DFT results

compound & symmetry & system & functional & remark & result \\
\hline
wurtzite GaN & P63mc & Zn on Ga's site next to a vacancy of Ga, charge -1, spin 3/2, about C1 symmetry, nucleus: N with 3 Ga at 1.93 Å, 3.54 Å from the atom with the most spin & DD-PBE0 on HSE06 geometries & - & ¹⁴N isotropic hyperfine coupling constant 10.9 MHz; ¹⁴N anisotropic hyperfine constant b (A∥ = a + 2b) 11.7 MHz; e²Qq/h (¹⁴N) 3.59 MHz; atomic spin population (Voronoi partitioning) 0.767 electrons \\
wurtzite aluminum nitride & - & Li_Al-O_N pair, charge 0, spin 1/2, about Cs symmetry, nucleus: N with 4 Al at 1.88 to 1.89 Å, 2.9 Å from the atom with the most spin & HSE06 & - & ¹⁴N isotropic hyperfine coupling constant 3.19 MHz; ¹⁴N anisotropic hyperfine constant b (A∥ = a + 2b) 2.47 MHz; e²Qq/h (¹⁴N) 0.20 MHz; quadrupolar asymmetry parameter η_Q 0.31; atomic spin population (Voronoi partitioning) 0.042 electrons; integrated s spin density inside the atomic PAW sphere 0.002 electrons \\
h-boron nitride & - & C_N-V_B pair, at the measured lattice, charge -1, spin 1/2, about C1 symmetry, nucleus: N with 2 B at 1.47 to 1.59 Å and 1 C at 1.59 Å, 1.59 Å from the atom with the most spin & HSE06 & a lower, rearranged state exists & ¹⁴N isotropic hyperfine coupling constant -2.34 MHz; ¹⁴N anisotropic hyperfine constant b (A∥ = a + 2b) 3.46 MHz; e²Qq/h (¹⁴N) 3.49 MHz; quadrupolar asymmetry parameter η_Q 0.24; atomic spin population (Voronoi partitioning) 0.049 electrons; integrated s spin density inside the atomic PAW sphere -0.001 electrons \\
β-silicon nitride & - & Cd_Si, charge 0, spin 1, about Cs symmetry, nucleus: N with 3 Si at 1.74 to 1.77 Å, 2.86 Å from the atom with the most spin, mean of 2 alike & HSE06 & - & ¹⁴N isotropic hyperfine coupling constant 2.15 MHz; ¹⁴N anisotropic hyperfine constant b (A∥ = a + 2b) 1.88 MHz; e²Qq/h (¹⁴N) -1.69 MHz; quadrupolar asymmetry parameter η_Q 0.03; atomic spin population (Voronoi partitioning) 0.063 electrons; integrated s spin density inside the atomic PAW sphere 0.002 electrons \\